compound; space group; method; remark; result
L12 ThRh3(100) on a trigonal Ag2F(10-10) substrate; -; r2SCAN+rVV10; -; "work per unit area to separate the interface into two free surfaces 2.50 J/m^2; minimum interfacial distance 2.26 Å; contact potential across the interface -1.38 eV"
hexagonal La(0001) on top of rhombohedral MgTiO3(0001); -; r2SCAN+rVV10 with HSE06 band edges; this method failed a lab check: a barrier's change between two metals on one substrate; "E_c − E_F at the interface 0.579 eV; E_F − E_v at the interface 4.69 eV"
Cmcm HfSi2(021) on Fm-3m Al(111); -; r2SCAN+rVV10; -; "work per unit area to separate the interface into two free surfaces 2.02 J/m^2; minimum interfacial distance 2.41 Å; contact potential across the interface 0.810 eV"
fcc Au(111) on a wurtz-kesterite Ag2ZnSiS4(010) substrate; -; r2SCAN+rVV10; this method failed a lab check: work of separation; work per unit area to separate the interface into two free surfaces 0.877 J/m^2
fcc Ag(100) on top of cubic NaF(100); -; r2SCAN+rVV10 with HSE06 band edges; this method failed a lab check: a barrier's change between two metals on one substrate; "E_c − E_F at the interface 3.77 eV; E_F − E_v at the interface 5.07 eV"
ZrSiTe/single-layer PdSe2; -; r2SCAN+rVV10; -; "energy per unit area to separate the interface into unrelaxed slabs 0.284 J/m^2; interface distance d 3.29 Å; WF of the contact 4.85 eV; vacuum level (VL) shift due to the added sheet 0.127 eV"
cubic Ir(110) on an orthorhombic ZrGeTe4(010) substrate; -; r2SCAN+rVV10; -; "minimum interfacial distance 2.58 Å; interfacial dipole 0.614 eV"
tetragonal TaP(101) on a zinc-blende BeTe(100) substrate, fit 2; -; r2SCAN+rVV10; this method failed a lab check: work of separation; work per unit area to separate the interface into two free surfaces 1.43 J/m^2
rhombohedral NaErS2(10-14)/cubic SrTiO3(100) heterostructure; -; r2SCAN+rVV10 with HSE06 band edges; 4f levels left out; "VBO (film relative to the substrate) 1.76 eV; CBO (film relative to the substrate) 1.56 eV"
L12 HfIr3(100) on top of cubic YN(100); -; r2SCAN+rVV10 with HSE06 band edges; this method failed a lab check: a barrier's change between two metals on one substrate; "E_c − E_F at the interface 0.353 eV; E_F − E_v at the interface 0.711 eV"
scandium dioxide; C2/m; r2SCAN; -; compression modulus 191 GPa
tetragonal Sr4P2O(001) on a cubic PbSe(100) substrate; -; r2SCAN+rVV10; -; "work per unit area to separate the interface into two free surfaces 0.794 J/m^2; minimum interfacial distance 2.83 Å; interfacial dipole -1.77 eV"
TiGe2/Si(111) Schottky contact; -; r2SCAN with HSE06 band edges; -; "E_c − E_F at the interface 0.333 eV; E_F − E_v at the interface 0.786 eV"
trigonal HfSe2(0001) on a rhombohedral RbLaO2(0001) substrate; -; r2SCAN+rVV10; -; "work per unit area to separate the interface into two free surfaces 0.415 J/m^2; minimum interfacial distance 3.57 Å; interfacial dipole 3.34 eV"
Ni(111) on MoO3(100) (molybdite structure); -; r2SCAN+rVV10 with HSE06 band edges; -; E_c − E_F at the interface 0.382 eV
tetragonal Ba2CaWO6(112)/cubic BaSnO3(110) heterostructure, fit 3; -; r2SCAN+rVV10 with HSE06 band edges; -; "VBO (film relative to the substrate) -0.109 eV; CBO (film relative to the substrate) 1.55 eV"